Task: estimate the ωB97M-V//ωB97X-D3(BJ) result for the gas-phase ion-pair formation e⁻ + NbCl5(PMe3) → NbCl5⁻ + PMe3⁺ + e⁻ (remark: not checked against measurements).
Answer: thermochemical threshold energy at 0 K 5.70 eV

Q: What does PBEsol on HSE06 geometries give for a zinc–lithium defect pair (Zn_Ga–Li_i) in monoclinic gallia (charge state +1, total spin 1/2, Ga site with CN = 4 (avg. Ga–O 1.84 Å), point group ≈ C1)?
A: The net spin on all the Ga atoms is -0.01 electrons, the net spin on all the Li atoms is 0.00 electrons, the net spin on all the O atoms is 1.00 electrons and the net spin on all the Zn atoms is 0.01 electrons.

Task: estimate the r²SCAN result for B migration by the interstitial mechanism in Ta2C [P-3m1] (at the highest saddle for diffusion in three dimensions, B next to 6 Ta and 1 C, host C displaced off the lattice sites).
Answer: shortest B-Ta distance 2.17 Å, shortest B-C distance 2.67 Å, distance of B from the nearest ideal Ta site (an occupied one) 2.10 Å and distance of B from the nearest vacated C site 2.4 Å

Task: estimate the r²SCAN+rVV10//rev-vdW-DF2 result for the bond-breaking step IrF6* → IrF5* + F* on zinc-precovered iridium (111), 15.5 Zn nm⁻² (1.03 nm² of surface per periodic cell) (remark: the same calculation in rev-vdW-DF2 missed its lab check on clean surfaces' barriers; it binds differently on the clean surface).
Answer: energy of the transition state less that on the clean surface, both relative to the gas -1.45 eV